First-principles data

Crystal	Space group	Case	Theory	Remark	Change of the net moment by a vacancy [μB]
Zn₆Sr₅As₈	C2/m, monoclinic	neutral zinc vacancy (VZn)	r²SCAN	-	0.00
K6MnF8	Fm-3m	neutral Mn vacancy	r2SCAN+U	-	-7
MgSb₂Te₄	R-3m, rhombohedral	neutral tellurium vacancy (VTe)	r2SCAN+rVV10	-	0.00
CuYBaTe₃	Cmcm, orthorhombic	neutral tellurium vacancy (VTe)	r2SCAN+rVV10	-	0.00
Pa₂Pr₂O₇	Fd-3m, cubic	neutral oxygen vacancy (VO)	r²SCAN	4f moments left out	0.00
PdGeS	Pca2₁, orthorhombic	neutral sulfur vacancy (VS)	r2SCAN+rVV10	-	0.00
Ag₂K₂GeSe₄	Fddd, orthorhombic	neutral selenium vacancy (VSe)	r2SCAN+rVV10	-	0.00
Ag2MgSiSe3S	Cm	neutral S vacancy	r²SCAN	-	0.00
AlZn₂AsS₂	P3m1, trigonal	neutral sulfur vacancy (VS)	r²SCAN	-	0.00
TiZr₃Ba₄O₁₂	I4mm, tetragonal	neutral oxygen vacancy (VO)	r²SCAN	-	1.19
BaMoP₂O₈	P-1, triclinic	neutral molybdenum vacancy (VMo)	r2SCAN+U	-	2
Cu2BeSiTe4	I-4	neutral Te vacancy	r2SCAN+rVV10	-	0.00
GaNb₈	Fmmm, orthorhombic	neutral niobium vacancy (VNb)	r²SCAN	-	0.00
Sr2Hf3O8	C2/m	neutral Hf vacancy	B3LYP	-	0.00
BiNiO₅As	P-1, triclinic	neutral oxygen vacancy (VO)	r2SCAN+U	-	0.00
La3YO6	R-3	neutral La vacancy	r²SCAN	-	1
AgTl₃Te₂	P2₁/c, monoclinic	neutral silver vacancy (VAg)	r2SCAN+rVV10	-	0.00
Ag4CdGe2S7	Cc	neutral Cd vacancy	r²SCAN	-	0.00
L10 FeNi	P4/mmm	neutral Ni vacancy	r²SCAN	-	-0.10
CdNi2TeO6	R3	neutral O vacancy	r2SCAN+U	-	0.00
Ta₂Ni₂Mg₂O₉	P-3c1, trigonal	neutral nickel vacancy (VNi)	r2SCAN+U	-	0.00
Bi2TiO5	Cmc21	neutral O vacancy	r2SCAN+rVV10	-	0.00
2H-ScCuO₂	P6₃/mmc, hexagonal	neutral oxygen vacancy (VO)	r²SCAN	-	0.00
BiY₃O₆	R-3, rhombohedral	neutral oxygen vacancy (VO)	r²SCAN	-	0.00